Computed values

DFT (r2SCAN) gives WNi3Ga2 [P4/mmm] a formation enthalpy of -0.21 eV per atom.